Computed values

r²SCAN+rVV10 gives a polar o-phase (Pca21) Hf0.5Zr0.5O2 (011) film with 8 layers of metal ions and vacuum on both sides (polar axis c, Hf and Zr in alternate planes, at +1.5% biaxial strain, with 1 × (OH⁻ added on the positive face and H⁺ added on the negative face) per 39 Å² cell) (remark: not checked against measurements) a mean cation–anion bond length in cation layer 1 (numbered from the positively polarized face) of 2.090 Å, a mean cation–anion bond length in cation layer 2 (numbered from the positively polarized face) of 2.148 Å, a mean cation–anion bond length in cation layer 3 (numbered from the positively polarized face) of 2.149 Å, a mean cation–anion bond length in cation layer 4 (numbered from the positively polarized face) of 2.149 Å, a mean cation–anion bond length in cation layer 5 (numbered from the positively polarized face) of 2.146 Å and a mean cation–anion bond length in cation layer 6 (numbered from the positively polarized face) of 2.144 Å.
r²SCAN+rVV10 gives the etch step (*O)SiF3 + HF(g) → *OH + SiF4(g) (HF breaking the last Si-O back bond) on (101)-oriented α-cristobalite SiO2 with 4.9 single surface silanol groups per square nanometer (1.63 nm² supercell) a ΔZPE‡ (relative to the adsorbed state) of -0.08 eV, a zero-point vibrational energy (ZPVE) contribution to the transition state energy relative to isolated reactants of 0.01 eV, a ZPE correction to E_ads (before reaction) of 0.08 eV and a zero-point energy correction to the reaction energy from separated reactants to separated products of 0.07 eV.
HSE06 hybrid DFT predicts that a N_Ga center in gallium(III) nitride (GaN) (charge -1, spin 1/2, about Cs symmetry, nucleus: N with 3 Ga at 1.85 to 1.86 Å, 2.65 Å from the atom with the most spin) has a ¹⁴N principal hyperfine coupling constant (smallest in magnitude) of 10.6 MHz, a ¹⁴N principal hyperfine coupling constant (middle by magnitude) of 10.6 MHz, a ¹⁴N HFC tensor principal value of greatest magnitude of 19.1 MHz and a core-polarization correction to the ¹⁴N Fermi-contact hyperfine coupling of -2.55 MHz.
ωB97X-D3(BJ) predicts that gaseous TiF(NH2)⁻ (doublet, anion of: amidofluorotitanium) has a Ti–F interatomic distance of 1.854 Å, a Ti–N interatomic distance of 1.950 Å and a bond angle ∠(F–Ti–N) of 144 degrees.